Calculated properties

Within r2SCAN+SOC, a substitutional Cu impurity at the Au site (CuAu) (site 1 of 4) in Au₄In₃Sn₃ (space group No. 156) (1 out of 12) (remark: doubtful: it includes the strain energy of another functional's geometry) is found to have a substitution energy E_sub of 0.59 eV.

A substitutional Bi impurity at the Sn site (BiSn) (site 3 of 3) in ScFe₆Sn₆ (space group No. 191) (1 out of 18) was studied in r2SCAN, where its substitution energy E_sub equals 0.66 eV.

Within N12, the (0 0 1) facet of pyrite-type GeN₂ (space group No. 205) (thickness t = 7.0 Å) is found to have an electron affinity χ of 3.63 eV.

Within PBEsol, the (1 1 0) facet of rock-salt HoSb (thickness t = 4.3 Å) is found to have a net magnetic moment μ of 1.92 Bohr magnetons per atom.